{"compound": "MoSi₇C₈", "space_group": "P3m1", "method": "PBEsol", "electronic density of states near the Fermi level (within about 0.4 eV) [states/eV per atom]": 0.120}
{"compound": "PtSiGe", "space_group": "P4₂/mmc", "method": "PBEsol", "electronic density of states near the Fermi level (within about 0.4 eV) [states/eV per atom]": 0.360, "energy relative to the ordered P4/nmm structure [meV atom⁻¹]": 36.84}
{"compound": "CuAgC₄N₆", "space_group": "Amm2", "system": "(001) plane strained biaxially by -1%", "method": "r2SCAN0", "computed band-gap energy [eV]": 4.6}
{"compound": "ScCuOS", "space_group": "R-3m", "method": "r2SCAN", "volume [Å^3/atom]": 14}
{"compound": "Sc₂GeCl₂", "space_group": "R3̄m", "method": "r2SCAN+D3(BJ)", "volume [Å^3/atom]": 22}
{"compound": "Be2Si2P3Sb", "space_group": "C2", "method": "LDA", "orientationally averaged effective hole mass (harmonic average) [m0]": 0.287}
{"compound": "In2Ga2Te3Se3", "space_group": "Cm", "method": "AK13", "me* [m0]": 0.27}
{"compound": "Mn₆NiBi₂", "space_group": "P6̄2m", "system": "biaxially strained by -3% in the (101̄0) plane, cell otherwise fixed", "method": "r2SCAN", "remark": "doubtful", "spin polarization around the Fermi energy [%]": 17.43}
{"compound": "MnFe₃Si₄", "space_group": "R3", "method": "PBEsol", "formation energy from the elements [eV/atom]": -0.6}
{"compound": "Ta₂VFe₃", "space_group": "R3̄m", "system": "biaxially strained by +4.5% in the (0001) plane, cell otherwise fixed", "method": "SevenNet-0 (machine-learned potential)", "strain energy [meV atom⁻¹]": 57.56, "average in-plane stress (tensile positive) [GPa]": 13.92}
{"compound": "TaV3Pd4", "space_group": "Pmm2", "method": "rSCAN", "computed band-gap energy [eV]": 0.0}
{"compound": "NbRu2", "space_group": "P63/mmc", "method": "SevenNet-l3i5 (machine-learned potential)", "C11 [GPa]": 214.0, "C12 [GPa]": 182.2, "C13 [GPa]": 216.4, "C33 [GPa]": 291.9, "C44 [GPa]": -63.19}
{"compound": "In₄TeSeS₂", "space_group": "P1", "system": "Cm-type order, 30% pairs of dissimilar atoms", "method": "HSE06+D3", "energy difference ΔE with respect to the Cm arrangement having 50% dissimilar-atom pairs [meV atom⁻¹]": 9.250}
{"compound": "TaSbRh₆", "space_group": "P4/mmm", "method": "BLYP", "computed band-gap energy [eV]": 0.0}
{"compound": "SmAg₂Ge₂", "space_group": "I4/mmm", "system": "biaxially strained by +2% in the (001) plane, cell otherwise fixed", "method": "PBEsol", "magnetization M [μB per atom]": 1.1}
{"compound": "WCu3", "space_group": "Fm-3m", "system": "-3.6% biaxial strain in the (001) plane", "method": "HSE06", "remark": "doubtful: the average over energy may be far from the value at the Fermi level itself, and can even change the other way", "electronic density of states near the Fermi level (within about 0.2 eV) [states/eV per atom]": 0.404}